Simulation summary

Formula & Space group & Method & Result \\
\hline
Pd2La3Ge3 & #63 & r²SCAN & calculated band gap 0.00 eV \\
Al9Cu2Ca3 & #71 & r²SCAN & absorption of a small sphere in water (400 to 700 nm) 12 μm²/μm³; absorption of a small sphere in water (700 to 1350 nm) 4.7 μm²/μm³ \\